First-principles data

compound, case, method, remark, result
the reaction Co(CH2CHCH2)(CO)3* → Co(CH2CHCH)(CO)3* + H* on Si-terminated CoSi2(111) precovered with 6.1 CH2CHCH2 per nm², 1.49 nm² cell, harmonic transition-state theory on r2SCAN+rVV10//rev-vdW-DF2, "the same calculation in rev-vdW-DF2 missed its lab check on clean surfaces' barriers; the surface itself rearranges; may be too fast, as any rise to the separated fragments isn't counted", "log10 of the forward rate constant in s⁻¹ at 200 °C -11.2; log10 of the forward rate constant in s⁻¹ at 300 °C -7.2; log10 of the forward rate constant in s⁻¹ at 400 °C -4.4; log10 of the reactive sticking coefficient at 300 °C, neglecting site blocking by the layer -18.8"
the reaction Ti(CH3)2Cp2* → Ti(CH2)(CH3)Cp2* + H* on Si-terminated C54-TiSi2(111) precovered with 3.9 N(CH3)2 per nm², 1.82 nm² cell, harmonic transition-state theory on RPBE//rev-vdW-DF2, "the barrier may be too high, as the path starts above the reactants' lowest state; the layer rearranges into a higher form than its reference, and a lower one may exist; the search may have missed a lower arrangement of the layer; only an estimate, as no saddle converged; may be too fast, as any rise to the separated fragments isn't counted; the reactant is unbound in this method, so this means little", log10 of the forward rate constant in s⁻¹ at 200 °C -30.3; log10 of the forward rate constant in s⁻¹ at 300 °C -23.1; log10 of the forward rate constant in s⁻¹ at 400 °C -18.0
reaction MoF5* + Si* → MoF4* + SiF* on Si-terminated tetragonal MoSi2(112) precovered with 16.9 Si per nm², periodic surface cell of 1.24 square nanometres, harmonic transition-state theory on rev-vdW-DF2, "this method missed its lab check on clean surfaces' barriers; the surface itself rearranges; the layer rearranges into a lower form than its reference; an adsorbed state may be short-lived; a ligand has nearly left the adsorbed molecule; the layer has a lower arrangement that the search missed; may be too fast, as any rise to the separated fragments isn't counted", "common logarithm of the rate constant of the forward reaction in s⁻¹ per site, at 200 °C and unit coverages 6.2; common logarithm of the rate constant of the forward reaction in s⁻¹ per site, at 300 °C and unit coverages 7.2; common logarithm of the rate constant of the forward reaction in s⁻¹ per site, at 400 °C and unit coverages 8.0"
reaction Al(CH3CH(CH2)CH3)(Cp)* → Al(Cp)* + CH3CH(CH2)CH3* on Al-terminated D023-ZrAl3(110), -, harmonic transition-state theory on rev-vdW-DF2, "this method missed its lab check on barriers; no saddle, as the path falls straight to the products", "log10 of the forward rate constant in s⁻¹ at 200 °C 12.2; log10 of the forward rate constant in s⁻¹ at 300 °C 12.3; log10 of the forward rate constant in s⁻¹ at 400 °C 12.3; log₁₀(k_−1/s⁻¹), reverse step, per site with θ = 1 for each reacting adsorbate, T = 300 °C 10.7"
the reaction HCOOH* → HCO* + OH* on Rh(111) precovered with 1.9 (Cp) per nm², 1.57 nm² cell, harmonic transition-state theory on rev-vdW-DF2, this method missed its lab check on clean surfaces' barriers; an adsorbed state may be short-lived, log10 of the forward rate constant in s⁻¹ at 200 °C 8.9; log10 of the forward rate constant in s⁻¹ at 300 °C 9.4; log10 of the forward rate constant in s⁻¹ at 400 °C 9.8
surface step BH3* + I* → BH2* + HI* on an Mo(110) slab carrying 6.2 preadsorbed I atoms per nm², periodic surface cell of 1.12 square nanometres, harmonic transition-state theory on RPBE//rev-vdW-DF2, "the barrier may be too high, as the path starts above the reactants' lowest state", "common logarithm of the rate constant of the forward reaction in s⁻¹ per site, at 200 °C and unit coverages -3.3; common logarithm of the rate constant of the forward reaction in s⁻¹ per site, at 300 °C and unit coverages -0.2; common logarithm of the rate constant of the forward reaction in s⁻¹ per site, at 400 °C and unit coverages 2.0; log₁₀(k_−1/s⁻¹), reverse step, per site with θ = 1 for each reacting adsorbate, T = 300 °C 13.1"
CCHCHCHC* dissociation to CCHCHCC* + H* on the RuAl(110) surface exposing both Al and Ru, -, harmonic transition-state theory on rev-vdW-DF2, this method missed its lab check on barriers, "log10 of the forward rate constant in s⁻¹ at 200 °C 1.2; log10 of the forward rate constant in s⁻¹ at 300 °C 3.3; log10 of the forward rate constant in s⁻¹ at 400 °C 4.8; log₁₀(k_−1/s⁻¹), reverse step, per site with θ = 1 for each reacting adsorbate, T = 300 °C 5.0"
reaction Ir(hfac)(CO)2* → Ir(CO)2* + hfac* on Ir(111) precovered with 7.4 Si per nm², "1.61 nm² cell, hfac: hexafluoroacetylacetonate", harmonic transition-state theory on rev-vdW-DF2, "this method missed its lab check on clean surfaces' barriers; the surface itself rearranges; only an estimate, as no saddle converged; may be too fast, as any rise to the separated fragments isn't counted", log10 of the forward rate constant in s⁻¹ at 200 °C -1.6; log10 of the forward rate constant in s⁻¹ at 300 °C 0.9; log10 of the forward rate constant in s⁻¹ at 400 °C 2.7
Ti(CH3)Cl3* → TiCl3* + CH3* step on Al-terminated Al3Ti(110) already holding 7.1 CH3* per nm², periodic surface cell of 1.4 square nanometres, harmonic transition-state theory on rev-vdW-DF2, "this method missed its lab check on clean surfaces' barriers; an adsorbed state may be short-lived; the layer has a lower arrangement that the search missed; the saddle has no imaginary mode on a rigid slab; the program warned about an electronic state; the search may have missed a lower arrangement of the layer; the layer is metastable; a lower path may have been missed; may be too fast, as any rise to the separated fragments isn't counted", log10 of the forward rate constant in s⁻¹ at 200 °C -2.5; log10 of the forward rate constant in s⁻¹ at 300 °C 0.0; log10 of the forward rate constant in s⁻¹ at 400 °C 1.8
reaction Hf(cyclo[CCHCHCHCH])CpCl* → HfCpCl* + cyclo[CCHCHCHCH]* on Hf/N-terminated HfN(100), -, harmonic transition-state theory on rev-vdW-DF2, this method missed its lab check on barriers, "log10 of the forward rate constant in s⁻¹ at 200 °C -1.1; log10 of the forward rate constant in s⁻¹ at 300 °C 1.3; log10 of the forward rate constant in s⁻¹ at 400 °C 2.9; log₁₀(k_−1/s⁻¹), reverse step, per site with θ = 1 for each reacting adsorbate, T = 300 °C 8.0"
reaction Ru(Me-amd)2(CO)2* → Ru(Me-amd)(CO)2* + Me-amd* on Ru(10-15) precovered with 23.6 B per nm², "1.69 nm² cell, Me-amd: N,N'-dimethylacetamidinate", harmonic transition-state theory on r2SCAN+rVV10//rev-vdW-DF2, "the same calculation in rev-vdW-DF2 missed its lab check on clean surfaces' barriers; the search may have missed a lower arrangement of the layer; the barrier may be too low, as DFT didn't follow the whole path", "log10 of the forward rate constant in s⁻¹ at 200 °C -1.5; log10 of the forward rate constant in s⁻¹ at 300 °C 1.1; log10 of the forward rate constant in s⁻¹ at 400 °C 2.8; log₁₀(k_−1/s⁻¹), reverse step, per site with θ = 1 for each reacting adsorbate, T = 300 °C -34.6; log₁₀ of the surface reaction probability per collision from the gas phase at 300 °C 0.0"
reaction Pt(CH3)3(Cp)* → Pt(cyclo[CCHCHCHCH])(CH3)3* + H* on Si-terminated PtSi(011) (axes b < a < c) precovered with 3.8 CH3 per nm², periodic surface cell of 1.58 square nanometres, harmonic transition-state theory on r2SCAN+rVV10//rev-vdW-DF2, "the same calculation in rev-vdW-DF2 missed its lab check on clean surfaces' barriers; may be too fast, as any rise to the separated fragments isn't counted", "log10 of the forward rate constant in s⁻¹ at 200 °C 2.5; log10 of the forward rate constant in s⁻¹ at 300 °C 4.5; log10 of the forward rate constant in s⁻¹ at 400 °C 6.0; log10 of the reactive sticking coefficient at 300 °C, neglecting site blocking by the layer 0.0"